Compound & Case & Functional & Remark & Electron barrier from the Fermi level to the oxide's CBM [eV] \\
\hline
TaN(001)/a-Al₂O₃/TaN(001) MIM stack with an additional O areal density of 4.8 nm⁻² & interface number 2 & r2SCAN & one small model of the interface; the same calculation in HSE06 failed its lab check & 1.77 \\